r2SCAN on r2SCAN+rVV10 geometries predicts that a C atom (bonded to 2 H and C, and to Ge of the surface) of intact adsorbed C2H4 on buckled-dimer Si0.5Ge0.5(100)p(2×2) surface without adsorbates (coverage 0.82 per nm²) (remark: one random arrangement of the alloy) has a Bader charge of C (ground state) of -0.31 e, a Bader charge of C (with the core hole, counting its charge) of -1.13 e and an adsorbate's gain of Bader electrons with the core hole (which overstates the charge transfer) of 0.58.
ωB97M(2) with measured sublimation enthalpies gives the reaction WOCl4(g) + 3 SiH(CH3)3(g) → W(s) + 5/2 SiCl(CH3)3(g) + 1/2 SiCl3CH3(g) + CO(g) + 3 H2(g) (remark: the same calculation in ωB97M-V missed its lab check) a reaction enthalpy at 298 K of -0.89 eV.
ωB97M-V//ωB97X-D3(BJ) gives the homogeneous gas reaction in which TiBr4 and In(CH3)3 swap ligands to yield Ti(CH3)Br3 and In(CH3)2Br (remark: not checked against measurements; part of the path wasn't followed, so the barrier may be higher) a transition-state enthalpy at 298 K (relative to the separated reactants, singlet path) of 4.1 kJ/mol.
DFT (r2SCAN) gives an O atom (bonded to 1 In, 1 Ga and 2 Zn at 1.87 to 2.24 Å) in amorphous indium gallium zinc oxide with an atomic ratio of In:Ga:Zn = 2:1:3 (defect-free, quenched sample 3) (remark: such values missed their lab check; a learned potential made the glass) a quadrupole coupling C_Q of ¹⁷O of -2.86 MHz and a field-gradient asymmetry η of 0.28.
PBE0-D3(BJ)//ωB97X-D3(BJ) gives the gas-phase dissociative ionization e⁻ + W(CO)4(py) → W(CO)3(py) + CO⁺ + 2 e⁻ (py: pyridine) (remark: not checked against measurements) a thermochemical threshold energy at 0 K of 15.93 eV.
rev-vdW-DF2//r2SCAN+rVV10 predicts that the removal of one surface atom as NbI5(g) on clean Nb(110) surface after uptake of 9.8 I atoms/nm² (0.92 nm² cell) (remark: not checked against measurements; a rebuilt layer, which a real surface needn't reach; an upper bound) has a removal energy (at the easiest site found, with any ligands taken from the surface) of 4.09 eV.
transition-state theory on HSE06-D3(BJ)//r2SCAN+rVV10 predicts that the reaction O-InMe2* + H2Se → O-InMe(SeH)* + CH4 (co-reactant's ligand exchange; following O-H* + InMe3 → O-InMe2* + CH4; the grafted In is bonded to one O and one OH of the surface) on low-cristobalite SiO2(101) carrying 4.9 single (Q³) SiOH groups per 100 Å² (1.63 nm² cell) (remark: r2SCAN+rVV10 missed its lab check on barriers) has a log10 of the rate constant of crossing the barrier in s⁻¹ (from the adsorbed state, 300 °C) of 5.1 and a log10 of the rate constant of crossing the barrier in s⁻¹ (from the adsorbed state, 400 °C) of 6.0.
ωB97M-V/SMD//B3LYP-D4 predicts that N(CH3)4⁺-assisted Ge–Si cleavage by aqueous OH⁻ in the Ge(SiH3)2(OH)-SiH3 model of SiGe (3 further explicit waters, etchant at 1 mol/L, its parts already together, associative path) (remark: this method missed its lab check) has a Gibbs energy of the reactant complex relative to the separated reactants (25 °C) of 7.6 kJ/mol, a Gibbs energy of the first transition state relative to the separated reactants (Ge-O forms and H transfer, 25 °C) of 26.4 kJ/mol, a Gibbs energy of the first intermediate relative to the separated reactants (adduct, 25 °C) of 19.3 kJ/mol, a Gibbs energy of the second intermediate relative to the separated reactants (with the bond broken and a new group on the center, 25 °C) of 70.0 kJ/mol, a Gibbs energy of the third transition state relative to the separated reactants (H transfer, 25 °C) of 84.2 kJ/mol and a Gibbs energy of the product complex relative to the separated reactants (25 °C) of -6.3 kJ/mol.
rev-vdW-DF2 predicts that the reaction SiCl* → Cl* + Si* on Si-terminated tetragonal WSi2(112) precovered with 14.5 Si per nm² (1.24 nm² cell) (remark: this method missed its lab check on clean surfaces' barriers; the surface itself rearranges; the search may have missed a lower arrangement of the layer) has a reverse activation barrier from the separately adsorbed products of 1.05 eV and an energy of the transition state less that on the clean surface, both relative to the gas of 0.14 eV.
DFT (PBEsol) gives a Ga-for-Sn substitution (Ga_{Sn}) in rutile SnO2 (P42/mnm) (charge +1) a distance from Ga to O (the 2 nearest O) of 1.87 Å, a stretching force constant between Ga and O (the 2 nearest O) of 9.8 eV/Å², a distance from Ga to O (the 3rd nearest O) of 1.98 Å, a stretching force constant between Ga and O (the 3rd nearest O) of 3.7 eV/Å², a distance from Ga to O (the 4th nearest O) of 1.98 Å and a stretching force constant between Ga and O (the 4th nearest O) of 6.0 eV/Å².
DFT (r2SCAN) gives an O atom (bonded to 1 In and 2 Ga; 2.99 Å from the defect) at interstitial H (charge -1; as H on metal; nearest metals Ga at 1.5 Å, Ga at 2.8 Å, Ga at 3.0 Å, Ga at 3.3 Å and In at 3.4 Å) in amorphous In-Ga oxide (In:Ga = 1:2) (remark: such values missed their lab check; a learned potential made the glass; usually not the lowest form at this charge) a quadrupole coupling C_Q of ¹⁷O of 5.68 MHz and a field-gradient asymmetry η of 0.28.
r2SCAN-D4//ωB97X-D3(BJ) predicts that the gas-phase dissociation CrO2(OH)(OtBu) → CrO(OH)(OtBu) + O (remark: not checked against measurements; the double hybrid and the other functionals disagree) has a bond dissociation energy at 0 K of 5.23 eV.
DFT (r2SCAN) gives C trapped at a vacancy of N in Ta4N3 (I4/mmm) (the lowest of the inequivalent N sites, C next to 6 Ta, including the vacancy's formation, C taken from diamond, removed N referred to the pure element) (remark: not checked against measurements) a solution energy (without zero-point energy) of 0.86 eV.
r2SCAN+rVV10 gives HBr adsorbed on bare TaC(100) (coverage 0.78 per nm², reacted: split into Br (on Ta) and H (on Ta), 1 Br-H bond opened) a shortest bond from adsorbate Br to surface Ta of 2.57 Å and a shortest bond from adsorbate H to surface Ta of 1.81 Å.
DFT (r2SCAN) predicts that a Zn atom (bonded to 4 O at 1.90 to 2.12 Å) in amorphous In-Zn-O with In:Zn = 1:5 (defect-free, quenched sample 6) (remark: such values missed their lab check; a learned potential made the glass) has a quadrupole coupling C_Q of ⁶⁷Zn of -25.0 MHz and a field-gradient asymmetry η of 0.59.
RPBE on rescaled r2SCAN geometries gives a substrate-free layer, 1.22 nm thick, parallel to the (100) plane of AlPt (P213) (10 atomic layers, both faces Al/Pt-terminated and cut 0.92 Å above the next Al/Pt layer, with 4.2 F atoms/nm² adsorbed in an ordered layer on the top face, 300 K, current along the more conductive in-plane <100> axis) (remark: not checked against measurements) a ballistic conductance per width (Fermi level shifted by -0.2 eV) of 5.71 G₀/nm, a ballistic conductance per width (Fermi level shifted by -0.1 eV) of 4.12 G₀/nm, a ballistic conductance per width (Fermi level shifted by +0.1 eV) of 4.61 G₀/nm and a ballistic conductance per width (Fermi level shifted by +0.2 eV) of 4.62 G₀/nm.
rev-vdW-DF2 predicts that solid Cr(C11H10)(CO)3 (C11H10 has SMILES C1=CC2CC1c1ccccc12) (molecular crystal, space group Pna21, 4 formula units per primitive cell) has a mean Cr-C bond length of 2.096 Å, a shortest intermolecular O-H contact of 2.36 Å, a shortest intermolecular C-H contact of 2.73 Å and a shortest intermolecular H-H contact of 2.29 Å.
r2SCAN+rVV10 predicts that the reaction CH3* + H* → CH4(g) (recombinative desorption) at the two atoms of one dimer (Ge-CH3 and Sn-H) on otherwise clean Ge(001)-2×1 (2.56 nm² cell) (remark: this method missed its lab check on barriers; the surface rearranged as it relaxed) has an activation barrier of 1.81 eV and a reverse barrier (from the adsorbed products) of 1.49 eV.
RPBE//r2SCAN+rVV10 gives the reaction GeH4(g) + NH2* → NH(GeH3)* + H2(g) (exchange with a surface group; the two bonds swap partners) at a surface In atom on otherwise adsorbate-free InN(10-10) surface (a neighbouring N bears H, 1.61 nm² cell) (remark: not checked against measurements; the surface rearranged as it relaxed) an adsorption energy before reaction (negative if bound) of 0.08 eV, a reaction energy (from the separated reactants to the separated products) of 0.52 eV, a reaction energy (from the separated reactants to the adsorbed products, before desorption) of 0.57 eV and a desorption energy of the gaseous product of -0.05 eV.
DFT (r2SCAN) gives an O atom (bonded to 3 Ga; 2.65 Å from the defect) at interstitial H (charge +1; as a hydroxyl; nearest metals Ga at 2.4 Å, Ga at 2.5 Å, In at 2.5 Å, Ga at 2.7 Å and Ga at 3.3 Å) in amorphous In-Ga-O with In:Ga = 1:5 (remark: not checked against measurements; a learned potential made the glass; without the cell's charged background, about 0.2 eV higher per unit of positive charge; with the core hole its sign may differ) an initial-state O 1s binding-energy shift (relative to its element's mean in the defect-free film) of 0.83 eV and an initial-state O 1s binding-energy shift (relative to the same atom without the defect) of 0.21 eV.
ωB97X-D3(BJ) gives the gas-phase addition MoO2Cl2 + H2S → MoO(OH)(SH)Cl2 a Hirshfeld charge on the Mo in the first reactant of 0.89 e, a H-S distance (reacting bond in the second reactant) of 1.34 Å and a H-S Mayer bond order (reacting bond in the second reactant) of 0.99.
RPBE on r2SCAN geometries predicts that dissolved Y in NiAl (Pm-3m) (rich limits set by the pure elements or spontaneous vacancies, ignoring other compounds) (remark: the same calculation in r2SCAN missed its lab check; may not be converged with the cell's size; this route is in doubt) has an equilibrium activation energy of diffusion by Ni vacancies, from its most stable site (Ni-rich) of 5.89 eV and an equilibrium activation energy of diffusion by Ni vacancies, from its most stable site (Al-rich) of 2.77 eV.
rev-vdW-DF2 predicts that Te on Mo's site in free-standing monolayer 2H-MoTe2 (remark: such values missed their lab check) has a transition level above valence band (0/-1) of 0.75 eV and a transition level below conduction band (0/-1) of 0.36 eV.
DFT-LDA gives anatase TiO2 with 4 Ti replaced by Sb and 1 Ti vacancy per 16 f.u. (lowest arrangement found, stress-free, space group P1, the ideal anatase cell's axes a ≤ b, single domain at 0 K and fixed strain) (remark: the same calculation in r2SCAN+rVV10 missed its lab check) a mean static permittivity of 26.5, a static permittivity along a of 27.9, a static permittivity along b of 33.7 and a static permittivity along c of 17.8.